According to r2SCAN+rVV10, t-phase ZrO2 (space group P42/nmc) with 6.25 cation% Sr and 6.25 cation% W (stress-free, one quasi-random Zr28Sr2W2O64 cell) has a mean BEC of Sr of 2.59 e, a mean BEC of Zr of 5.45 e, a mean BEC of W of 6.48 e and a mean BEC of O of -2.67 e.